DFT results

compound, system, theory, remark, result
amorphous TiO2 with 4.1 OH per nm², "HfCl4 adsorbed on a full inhibitor layer of trimethoxy(propyl)silane (bound by Si(nPr)(OMe)3 + H* → SiC5H13O2* + CH4O; 2.0 per nm²), 1.46 nm² cell", transition-state theory on r2SCAN+rVV10, not checked against measurements; it binds more strongly between the inhibitors; one patch of a glass that a learned potential made; with estimated vibrations, "log10(ν_des / s⁻¹) for desorption of the intact molecule at 250 °C 17.8; lg(k_des/s⁻¹), molecular desorption, T = 150 °C -0.1; lg(k_des/s⁻¹), molecular desorption, T = 250 °C 3.4; lg(k_des/s⁻¹), molecular desorption, T = 350 °C 5.7"
amorphous SiO2 film surface with an areal OH density of 4.1/nm², "H2O adsorbed on a full inhibitor layer of butyl(dimethylamino)dimethylsilane (bound by SiMe2(nBu)(NMe2) + H* → SiC6H15* + C2H7N; 2.1 per nm²), A = 1.45 nm², P = 10 Pa", transition-state theory on r2SCAN+rVV10, this method missed its lab check on layers' densities and losses; one patch of a glass that a learned potential made; the slab has a lower form, "log10 of the equilibrium fractional coverage of the molecular (non-dissociated) precursor state at 250 °C, ignoring its reactions -7.7"
clean TiN(100), "(ethylcyclopentadienyl)(pyrrolyl)ruthenium adsorbed on a full inhibitor layer of acetic acid (bound by AcOH → C2H3O2* + ½ H2; 5.6 per nm²), simulation cell cross-section 1.78 nm²", rev-vdW-DF2//r2SCAN+rVV10, not checked against measurements; its electronic state is in doubt, molecular adsorption energy (negative if bound) -0.46 eV
bare Ru(0001) surface, "reaction Ru(EtCp)2 → C14H17Ru* + H* (by C-H scission; Ru(EtCp)2 = bis(ethylcyclopentadienyl)ruthenium) at a full inhibitor layer of 1,3-diisopropylimidazol-2-ylidene (bound by IiPr → C9H15N2* + ½ H2; 1.9 per nm²), less one molecule per cell,, simulation cell cross-section 1.57 nm²", optB88-vdW//r2SCAN+rVV10, not checked against measurements, "TS energy relative to separated reactants -0.71 eV; activation energy Ea referenced to the adsorbed state 0.04 eV; ETS(inhibited) − ETS(uninhibited), each at its best site 0.96 eV; reaction energy to the adsorbed products, relative to the separated reactants -1.41 eV"
fluorine-functionalized amorphous HfO2 at a coverage of 6.7 F/nm², "reaction MoCl5 → MoCl4* + Cl* at a full inhibitor layer of (dimethylamino)trimethylsilane (bound by SiMe3(NMe2) + F* → C2H6N* + SiC3H9F; 2.5 per nm²), simulation cell cross-section 1.19 nm²", r2SCAN+rVV10, not checked against measurements; one patch of a glass that a learned potential made; the slab has a lower form, "TS energy relative to separated reactants -0.21 eV; activation energy Ea referenced to the adsorbed state 0.74 eV; ETS(inhibited) − ETS(uninhibited), each at its best site 1.50 eV"
"Mo(110), with half a layer of O in threefold hollows (2×1)", "reaction MoCl5 → MoCl4* + Cl* at a full inhibitor layer of (dimethylamino)trimethylsilane (bound by SiMe3(NMe2) → SiC3H9* + C2H6N*; 1.1 per nm²), 1.82 nm² cell, gas at 10 Pa", transition-state theory on rev-vdW-DF2//r2SCAN+rVV10, "not checked against measurements; an upper limit; other bonds change too; the inhibitors move aside, over an unknown barrier; with estimated vibrations", "log10 of the site-normalised net rate (s⁻¹) at 250 °C, parallel reactions not considered 4.1; log10 of the site-normalised net rate (s⁻¹) at 400 °C, parallel reactions not considered 4.1; log10 of the site-normalised net rate (s⁻¹) at 550 °C, parallel reactions not considered 3.6"
bare Cu(111) surface, "reaction AlH3(NMe3) → AlH3* + NMe3* (AlH3(NMe3) = trihydrido(trimethylamine)aluminium) at a full inhibitor layer of butanethiol (bound by BuSH → C4H9S* + ½ H2; 6.1 per nm²), less one molecule per cell,, A = 1.48 nm², P = 10 Pa", transition-state theory on optB88-vdW//r2SCAN+rVV10, "not checked against measurements; a by-product's leaving isn't counted; a higher saddle may lie on the way; from a constrained structure, not a true saddle; other bonds change too; the product can fall back, so it assumes a further step that takes 1 s; the top may be a constrained point on the way into the layer; with estimated vibrations", "log10 of the site-normalised net rate (s⁻¹) at 150 °C, parallel reactions not considered -5.7; log10 of the site-normalised net rate (s⁻¹) at 250 °C, parallel reactions not considered -7.1; log10 of the site-normalised net rate (s⁻¹) at 350 °C, parallel reactions not considered -8.0"
amorphous Al2O3 film surface with an areal OH density of 7.2/nm², "reaction O-H* + ZnEt2 → O-ZnEt* + C2H6 (ZnEt2 = diethylzinc) at a full inhibitor layer of (dimethylamino)trimethylsilane (bound by SiMe3(NMe2) + H* → SiC3H9* + C2H7N; 2.7 per nm²), less one molecule per cell,, A = 1.11 nm², P = 10 Pa", transition-state theory on ωB97M-V//r2SCAN+rVV10, not checked against measurements; one patch of a glass that a learned potential made; the slab has a lower form; with estimated vibrations, "Arrhenius Ea of the reaction from the adsorbed state at 250 °C 0.59 eV; decadic logarithm of the rate coefficient in s⁻¹ for reaction out of the adsorbed state at 250 °C 7.5; decadic logarithm of the reverse reaction rate constant, k in s⁻¹, at 250 °C -6.3; Arrhenius-form activation energy for release of the gaseous product from the surface at 250 °C 0.35 eV; log10 k_des (k_des in s⁻¹) for the gaseous product at 250 °C 11.6; decadic logarithm of the reaction probability per incident molecule at 250 °C 0.0"
hydroxylated monoclinic ZrO2(-111) facet bearing 4.5 bridging OH groups per square nanometer, "reaction O-H* + MoCl5 → O-MoCl4* + HCl at a full inhibitor layer of butanal (bound by butanal + H* → C4H9O*; 3.0 per nm²), less one molecule per cell,, A = 1.33 nm², P = 10 Pa", transition-state theory on optB88-vdW//r2SCAN+rVV10, not checked against measurements; with estimated vibrations, decadic logarithm of the rate coefficient in s⁻¹ for reaction out of the adsorbed state at 400 °C 8.6
"disordered RuO2 layer on Ru(0001), with 3.8 OH per nm² (a model of ruthenium's native oxide)", "reaction O-H* + Ru(EtCp)2 → O-Ru(EtCp)* + EtCpH (Ru(EtCp)2 = bis(ethylcyclopentadienyl)ruthenium) at a full inhibitor layer of aniline (bound by aniline + OH* → C6H6N* + H2O; 3.8 per nm²), less one molecule per cell,, 1.57 nm² cell", r2SCAN+rVV10, not checked against measurements; one patch of a glass that a learned potential made, "reaction energy including product desorption, relative to the separated reactants 1.14 eV"
bare W(110) surface, "MoCl5 adsorbed on a full inhibitor layer of phenylphosphonic acid (bound by PhPO3H2 → PC6H6O3* + ½ H2; 2.0 per nm²), less one molecule per cell,, simulation cell cross-section 1.48 nm²", r2SCAN+rVV10, -, shortest distance from the molecule's Cl to the surface's W 2.42 Å; shortest distance from the molecule's Mo to the surface's W 2.65 Å; h(Mo) of the precursor above the uppermost heavy atom of the unperturbed layer -2.0 Å; net QTAIM (Bader) charge of the adsorbed species -1.76 e
silicon (100)-(2×1) surface in which every dimer carries one OH group and one hydrogen atom (OH always on the same side of the row), "reaction Si-H* + RuCp2 → Si-Ru(C5H5)* + CpH (with further changes of bonds; RuCp2 = bis(cyclopentadienyl)ruthenium), simulation cell cross-section 1.18 nm²", HSE06-D3(BJ)//r2SCAN+rVV10, not checked against measurements; other bonds change too, "reaction energy including product desorption, relative to the separated reactants 0.67 eV"
bare Co(0001), "reaction [C4H7O]* + Ru(tmm)(CO)3 → [C4H7O]Ru(tmm)(CO)2* + CO (Ru(tmm)(CO)3 = tricarbonyl(trimethylenemethane)ruthenium) at a full inhibitor layer of butanal (bound by butanal → C4H7O* + ½ H2; 6.1 per nm²), less one molecule per cell,, 1.47 nm² cell, gas at 10 Pa", transition-state theory on r2SCAN+rVV10, "not checked against measurements; a structure isn't fully relaxed; from a constrained structure, not a true saddle; the reference layer relaxed to a lower form; with estimated vibrations", base-10 logarithm of the Arrhenius A factor for reaction from the adsorbed precursor state in s⁻¹ at 250 °C 12.5; decadic logarithm of the rate coefficient in s⁻¹ for reaction out of the adsorbed state at 250 °C -29.1
hexagonal La2O3(0001) surface with a hydroxyl density of 10.0 OH/nm², "reaction MoCl5 → MoCl4* + Cl* at a full inhibitor layer of aniline (bound by aniline + OH* → C6H6N* + H2O; 3.3 per nm²), simulation cell cross-section 1.20 nm²", optB88-vdW//r2SCAN+rVV10, "not checked against measurements; a surface atom is drawn up, over an unknown barrier; other bonds change too; the inhibitors move aside, over an unknown barrier; the slab has a lower form; the surface has many forms, and lower ones may exist", "reaction energy to the adsorbed products, relative to the separated reactants -0.84 eV"
"amorphous WO3 with 4.1 OH per nm² (a model of tungsten's native oxide), carrying the product of O-H* + Mo(NtBu)2(NMe2)2 → O-Mo(NtBu)2(NMe2)* + HNMe2", "reaction Mo(NtBu)2(NMe2)* + H2 → MoH(NtBu)2* + HNMe2, 1.46 nm² cell", rev-vdW-DF2//r2SCAN+rVV10, not checked against measurements; one patch of a glass that a learned potential made; the precursor's own reaction is doubtful, "activation energy Ea referenced to the adsorbed state 1.36 eV; TS energy relative to separated reactants 1.26 eV; reaction energy to the adsorbed products, relative to the separated reactants -0.07 eV; reaction energy including product desorption, relative to the separated reactants 0.56 eV; energy of desorption of the volatile product 0.63 eV"
wurtzite CoO(0001) with 5.7 bridging OH per nm² (a model of native cobalt oxide), "reaction O-H* + Ru(EtCp)2 → O-Ru(EtCp)* + EtCpH (Ru(EtCp)2 = bis(ethylcyclopentadienyl)ruthenium) at a full inhibitor layer of butylphosphonic acid (bound by BuPO3H2 → PC4H10O3* + H*; 2.8 per nm²), simulation cell cross-section 1.40 nm²", rev-vdW-DF2//r2SCAN+rVV10, not checked against measurements; other bonds change too; this method nearly closes the oxide's gap, "reaction energy to the adsorbed products, relative to the separated reactants 1.61 eV"
bare NiAl(110), "reaction Hf(MeCp)2Me(OMe) → C14H19HfO* + H* (by C-H scission; Hf(MeCp)2Me(OMe) = methoxo(methyl)bis(methylcyclopentadienyl)hafnium), 0.92 nm² cell, gas at 10 Pa", transition-state theory on rev-vdW-DF2//r2SCAN+rVV10, this method missed its lab check on sticking probabilities; assumes that the H is carried off, "log10 of the site-normalised net rate (s⁻¹) at 150 °C, parallel reactions not considered -2.5; log10 of the site-normalised net rate (s⁻¹) at 250 °C, parallel reactions not considered -2.7; log10 of the site-normalised net rate (s⁻¹) at 350 °C, parallel reactions not considered -2.8; log10 of the site-normalised net rate (s⁻¹) at 450 °C, parallel reactions not considered -2.8"
"bare cubic TaN(100), distorted", "reaction Mo(PhEt)2 → C16H19Mo* + H* (by C-H scission, with the H going to the surface's N; Mo(PhEt)2 = bis(ethylbenzene)molybdenum), 1.54 nm² cell", rev-vdW-DF2//r2SCAN+rVV10, not checked against measurements; a structure isn't fully relaxed; its electronic state is in doubt; the ideal slab's distortion is peculiar to this cell, "reaction energy to the adsorbed products, relative to the separated reactants -1.14 eV"